First-principles data

* NiPtCu6 in I4mm, (1,1) superlattice: PET-OMat-S (machine-learned potential) atomic volume 12.2 Å^3/atom
* PbSn2S2Se in Cmc21: r²SCAN m_e* 0.29 m_0
* Li2TaNbFe2Sn2 in Pmn2_1, (2,2) superlattice: r²SCAN (remark: doubtful) hole conductivity effective mass (directional harmonic mean) 0.856 m_0
* Sc4Fe4Si3Ge in Pm: HSE (remark: doubtful: it includes the strain energy of another functional's geometry) formation energy per atom -0.24 eV per atom